Si, zinc-tin pair (Zn_Si–Sn_Si), charge -1, spin 1/2, about C3v symmetry, nucleus: Si with 1 Zn at 2.33 Å and 3 Si at 2.33 to 2.35 Å, 3.83 Å from the atom with the most spin, mean of 3 alike by HSE06 (remark: the isotropic part lacks core polarization) → isotropic ²⁹Si hyperfine coupling a -8.06 MHz, axial ²⁹Si hyperfine coupling b (A∥ = a + 2b) -3.34 MHz